DFT results

monoclinic Ge₂N₈Si₃Sn in Pm, +1.2% biaxial strain in the (010) plane by DFT-PBE → length of lattice vector a 7.955 Å, lattice constant b 3.057 Å, c 8.092 Å, mass per unit volume 4.397 g/cc, average nearest-neighbor distance 1.802 Å, shortest Sn nearest-neighbour distance 1.982 Å
BiSb₃Se₂Te₄, 2D sheet by DFT-PBE → ionization potential 5.03 eV
wurtzite GaN by GFN1-xTB (tight binding) → lowest q = 0 optical phonon frequency ν_opt (minus sign if imaginary) 97.10 cm^-1
trigonal In₂LaN₃ in P-3m1 by PET-OMat-S (machine-learned potential) → lowest q = 0 optical phonon frequency ν_opt (minus sign if imaginary) 57.22 cm^-1
hexagonal GaHf₂Zr₃ in P-6m2 by DFT-PBE → average DOS within approximately ±0.2 eV of the Fermi level 0.865 states/eV per atom
HfZrWMo3 in R3m, -1.5% biaxial strain in the (0001) plane by DFT-PBEsol → εzz (z normal to the (0001) plane) 1.511 %
L12 Ir₃Zr in Pm-3m, -0.5% biaxial strain in the (001) plane by PW91 → average DOS within approximately ±0.2 eV of the Fermi level 0.702 states/eV per atom, average Fermi velocity 5.066 10⁵ m/s
α-Li₃N by DFT-PBE → calculated direct band gap 1.310 eV
cubic CoTi in Pm-3m, -0.75% biaxial strain in the (001) plane by DFT-PBEsol (remark: without LO-TO splitting) → maximum zone-center phonon frequency (no LO-TO splitting) 237 cm^-1
fcc Cu by DFT-PBE → elastic constant C44 78.29 GPa [measured: C44 = 75.4 GPa (cubic, single crystal, 298 K)]
monoclinic AlGaN₂ in Cm, -0.5% uniaxial strain along [010] by DFT-PBEsol → length of lattice vector a 16.37 Å, lattice constant b 3.130 Å, c 5.098 Å, mass per unit volume 4.757 g/cc, average nearest-neighbor distance 1.902 Å, shortest Ga nearest-neighbour distance 1.931 Å
rhombohedral BeK₄P₂ in R-3m by HSE06@PBE → calculated Eg 1.76 eV